Simulation summary

At the LAK on r2SCAN geometries level, a Ga atom (bonded to 6 O; 3.93 Å from the defect) at an O vacancy (charge 0; the missing O was bonded to 3 Ga; nearest metals Ga at 1.6 Å, Ga at 1.8 Å, Ga at 2.1 Å, Ga at 3.1 Å and Ga at 3.3 Å) in non-crystalline Ga₂O₃ (remark: such values missed their lab check; a learned potential made the glass) shows a ⁷¹Ga quadrupole coupling constant (C_Q) of 11.4 MHz. According to r²SCAN, a Ga atom (bonded to 6 O; 3.66 Å from the defect) at an O vacancy holding one H (charge -1; as H on metal; the missing O was bonded to 3 Ga; nearest metals Ga at 1.5 Å, Ga at 1.5 Å, Ga at 1.8 Å, Ga at 3.3 Å and Ga at 3.5 Å) in amorphous GaZnO_x (Ga/Zn = 5/1) (remark: such values missed their lab check; a learned potential made the glass; metals trap two of the electrons) has a ⁷¹Ga quadrupole coupling constant (C_Q) of 26.1 MHz and an asymmetry ηQ of the quadrupole coupling tensor of 0.25. According to HSE06 on r2SCAN geometries, a Ga atom (bonded to 4 O; to 5 O without the defect; 2.31 Å from the defect) at an O vacancy (charge +2; the missing O was bonded to 1 In and 2 Ga; nearest metals Ga at 1.9 Å, Ga at 2.3 Å, In at 2.5 Å, In at 3.0 Å and Ga at 3.2 Å) in amorphous mixed oxide of indium, gallium and zinc in the atomic proportions 2:3:1 (remark: such values missed their lab check; a learned potential made the glass) has a ⁷¹Ga quadrupole coupling constant (C_Q) of 16.7 MHz. At the HSE06 on r2SCAN geometries level, a Ga atom (bonded to 4 O; 3.41 Å from the defect) at an O vacancy with two H 3.9 and 4.1 Å away (charge 0; as two H on metals; the missing O was bonded to 3 Ga; the metals nearest to the vacant site are Ga at 2.1 Å, Ga at 2.1 Å, Ga at 2.8 Å, Ga at 2.9 Å and Ga at 2.9 Å) in amorphous InGaO_x (In/Ga = 1/5) (remark: such values missed their lab check; a learned potential made the glass; includes a lasting rearrangement of the glass) shows a ⁷¹Ga quadrupole coupling constant (C_Q) of -24.5 MHz. According to r²SCAN, a Ga atom (bonded to 5 O; to 4 O without the defect; 3.72 Å from the defect) at an O vacancy with one H 2.3 Å away (charge -1; as H on metal; the missing O was bonded to 1 In and 3 Ga; the metals nearest to the vacant site are Ga at 1.6 Å, Ga at 1.7 Å, Ga at 2.3 Å, In at 2.7 Å and Ga at 3.3 Å) in amorphous InGaO_x (In/Ga = 1/2) (remark: such values missed their lab check; a learned potential made the glass; metals trap two of the electrons, and in HSE06 such forms are almost never as stable as charge +1) has a ⁷¹Ga quadrupole coupling constant (C_Q) of -7.1 MHz and an asymmetry ηQ of the quadrupole coupling tensor of 0.31.